Within PBEsol+D3(BJ), Ga<sub>3</sub>AlPAs<sub>3</sub> in No. 38 (biaxially strained by +1.5% in the (001) plane) is found to have an energy relative to the unstrained cell of 3.505 meV/atom and a mean in-plane stress, positive in tension of 1.705 GPa.
CdIn4P4Se in R3m (+2.4% shear strain between [1-100] and [11-20]) was studied in DFT-r2SCAN (remark: without LO-TO splitting), where its highest zone-center phonon equals 327 cm-1.
HfV<sub>2</sub>Mo<sub>3</sub> in No. 65 was studied in PET-MAD-S 1.6 (machine-learned potential) (remark: without LO-TO splitting), where its highest zone-center phonon equals 247 cm-1.
Within rVV10, MoWOF<sub>8</sub> in No. 8 (remark: doubtful) is found to have an electron effective mass of 3.83 m_e.